{"formula": "a-HfO2 with 6.7 OH/nm²", "case": "reaction O-H* + ZrCp(NMe2)3 → O-Zr(C5H5)(NMe2)2* + HNMe2 (first ligand exchange), 1.19 nm² surface cell", "xc": "rev-vdW-DF2//r2SCAN+rVV10", "remark": "r2SCAN+rVV10 missed its lab check on barriers; a barrierless path may exist; one patch of a glass that a learned potential made; other bonds change too; the path ends above the lowest product, and the step's own rise may be far lower", "overall energy barrier including desorption (largest rise from any state to a later one) [eV]": 0.48}